Calculated properties

Formula	Space group	Theory	Remark	Result
Cd3Hg3S2Se4	P1	HSE06	-	volume 28.0 Å³/atom
CdTlAsSe	R3m	LDA	without LO-TO splitting	highest phonon wavenumber at q = 0 (without LO–TO splitting) 203 cm-1